First-principles data

Q: What does r2SCAN give for Sc₃Ru₂RhGa₃ (P6̄2m, #189)?
A: The imaginary part of the interband dielectric function at 0.5 eV is 82, the imaginary part of the interband dielectric function at 0.75 eV is 70, the imaginary part of the interband dielectric function at 1 eV is 41, the imaginary part of the interband dielectric function at 1.25 eV is 27, the imaginary part of the interband dielectric function at 1.5 eV is 19 and the imaginary part of the interband dielectric function at 2 eV is 16.

Q: What does r2SCAN give for ZrTaW₄ (F4̄3m, #216)?
A: The imaginary part of the interband dielectric function at 0.5 eV is 13, the imaginary part of the interband dielectric function at 0.75 eV is 14, the imaginary part of the interband dielectric function at 1 eV is 16, the imaginary part of the interband dielectric function at 1.25 eV is 19, the imaginary part of the interband dielectric function at 1.5 eV is 30 and the imaginary part of the interband dielectric function at 2 eV is 32.

Q: What does r2SCAN give for Nb₅WMn₄ (P4/mmm, #123)?
A: The imaginary part of the interband dielectric function at 0.5 eV is 27, the imaginary part of the interband dielectric function at 0.75 eV is 26, the imaginary part of the interband dielectric function at 1 eV is 33, the imaginary part of the interband dielectric function at 1.25 eV is 35, the imaginary part of the interband dielectric function at 1.5 eV is 44 and the imaginary part of the interband dielectric function at 2 eV is 39.

Task: estimate the r2SCAN result for YAu₄In (Cmmm, #65).
Answer: imaginary part of the interband dielectric function at 3 eV 11 and imaginary part of the interband dielectric function at 5 eV 5.7